- amorphous In-Zn oxide (In:Zn = 1:2), O atom (bonded to 1 In and 3 Zn; 2.05 Å from the defect) at an O vacancy (charge +2; the missing O was bonded to 5 Zn; nearest metals Zn at 2.0 Å, Zn at 2.1 Å, Zn at 2.1 Å, Zn at 2.5 Å and Zn at 2.5 Å): HSE06 on r²SCAN geometries (remark: such values missed their lab check; a learned potential made the glass; includes a lasting rearrangement of the glass) C_Q(¹⁷O) -3.09 MHz
- a-InGaZnO (In:Ga:Zn = 1:4:1), O atom (bonded to 2 Ga and 1 Zn at 1.77 to 1.95 Å), defect-free quenched configuration #6: r²SCAN with semicore states (remark: such values missed their lab check; a learned potential made the glass) C_Q(¹⁷O) 4.05 MHz
- a-InGaZnO (In:Ga:Zn = 1:3:6), O atom (neighbours Ga at 1.87 Å (which has 5 O), Zn at 1.87 Å (4 O), Zn at 2.00 Å (5 O); 3.89 Å from the defect) at an O vacancy holding one H (charge -1; as H on metal; the missing O was bonded to 1 In, 1 Ga and 2 Zn; nearest metals Zn at 1.5 Å, Ga at 1.7 Å, Zn at 2.0 Å, In at 2.6 Å and Ga at 3.5 Å): DFT (r2SCAN) (remark: such values missed their lab check; a learned potential made the glass; metals trap two of the electrons, and in HSE06 such forms are almost never as stable as charge +1) C_Q(¹⁷O) 5.80 MHz, asymmetry ηQ of the quadrupole coupling tensor 0.45
- amorphous In-Ga-Zn oxide (In:Ga:Zn = 2:1:2), O atom (bonded to 1 In, 1 Ga and 2 Zn; 3.23 Å from the defect) at interstitial H (charge -1; as a hydroxyl; nearest metals In at 2.6 Å, In at 2.6 Å, Zn at 2.8 Å, In at 2.9 Å and Zn at 3.1 Å): LAK on r²SCAN geometries (remark: such values missed their lab check; a learned potential made the glass; it may ionize in a larger cell; metals trap two of the electrons, and in HSE06 such forms are almost never as stable as charge +1) C_Q(¹⁷O) 2.25 MHz
- amorphous ternary oxide containing indium and gallium in a mole ratio of 2 to 1, O atom (bonded to 3 In and 1 Ga; 2.57 Å from the defect) at an O vacancy holding one H (charge +1; as H on metal; the missing O was bonded to 2 In and 2 Ga; nearest metals Ga at 2.0 Å, In at 2.0 Å, In at 2.2 Å, Ga at 2.5 Å and Ga at 3.7 Å): HSE06 on r²SCAN geometries (remark: such values missed their lab check; a learned potential made the glass) C_Q(¹⁷O) -1.97 MHz
- amorphous InGaZnO4 of low density (5.24 g/cm³), O atom (of a hydroxyl; neighbours Zn at 1.91 Å (which has 3 O), Zn at 1.95 Å (4 O); H at 0.968 Å; 0.97 Å from the defect) at interstitial H (charge +1; as a hydroxyl; nearest metals Zn at 2.5 Å, Zn at 2.6 Å, Ga at 3.3 Å, Zn at 3.4 Å and In at 3.4 Å): DFT (r2SCAN) (remark: such values missed their lab check; a learned potential made the glass; includes a lasting rearrangement of the glass; the sign means little, as η is near 1) C_Q(¹⁷O) -6.67 MHz, asymmetry ηQ of the quadrupole coupling tensor 0.97
- amorphous ternary oxide containing indium and gallium in a mole ratio of 3 to 1, O atom (bonded to 4 In; 3.75 Å from the defect) at an O vacancy (charge +2; the missing O was bonded to 3 In; nearest metals In at 2.2 Å, In at 2.3 Å, In at 2.4 Å, Ga at 3.6 Å and Ga at 3.8 Å): DFT (r2SCAN) (remark: such values missed their lab check; a learned potential made the glass; includes a lasting rearrangement of the glass) C_Q(¹⁷O) 2.62 MHz, asymmetry ηQ of the quadrupole coupling tensor 0.83
- amorphous In-Ga oxide (In:Ga = 1:1), O atom (bonded to 1 In and 2 Ga at 1.88 to 2.09 Å), defect-free, quenched sample 5: LAK on r²SCAN geometries (remark: such values missed their lab check; a learned potential made the glass) C_Q(¹⁷O) 4.38 MHz
- amorphous ternary oxide containing gallium and zinc in a mole ratio of 1 to 5, O atom (bonded to 2 Ga and 2 Zn; 3.13 Å from the defect) at interstitial H (charge -1; as H on metal; nearest metals Zn at 1.6 Å, Ga at 2.6 Å, Zn at 2.7 Å, Zn at 3.0 Å and Ga at 3.0 Å): LAK on r²SCAN geometries (remark: such values missed their lab check; a learned potential made the glass; usually not the lowest form at this charge; includes a lasting rearrangement of the glass) C_Q(¹⁷O) -1.92 MHz
- amorphous ternary oxide containing indium and zinc in a mole ratio of 5 to 1, O atom (bonded to 3 In; 3.00 Å from the defect) at an O vacancy holding one H (charge -1; as H on metal; the missing O was bonded to 3 In; nearest metals In at 1.8 Å, In at 2.1 Å, In at 2.4 Å, In at 3.4 Å and In at 3.6 Å): LAK on r²SCAN geometries (remark: such values missed their lab check; a learned potential made the glass; it may ionize in a larger cell; metals trap two of the electrons, and in HSE06 such forms are almost never as stable as charge +1) C_Q(¹⁷O) 4.50 MHz
- amorphous ternary oxide containing gallium and zinc in a mole ratio of 2 to 1, O atom (bonded to 2 Ga and 1 Zn; 3.93 Å from the defect) at interstitial H (charge -1; as a hydroxyl; nearest metals Zn at 2.4 Å, Ga at 2.4 Å, Ga at 2.4 Å, Zn at 2.5 Å and Ga at 2.6 Å): HSE06 on r²SCAN geometries (remark: such values missed their lab check; a learned potential made the glass; metals trap two of the electrons; includes a lasting rearrangement of the glass) C_Q(¹⁷O) -5.45 MHz
- amorphous ternary oxide containing indium and zinc in a mole ratio of 1 to 5, O atom (bonded to 1 In and 3 Zn; 3.47 Å from the defect) at an O vacancy (charge +2; the missing O was bonded to 3 In and 1 Zn; nearest metals In at 2.3 Å, In at 2.4 Å, In at 2.7 Å, Zn at 2.8 Å and Zn at 3.2 Å): LAK on r²SCAN geometries (remark: such values missed their lab check; a learned potential made the glass) C_Q(¹⁷O) -2.53 MHz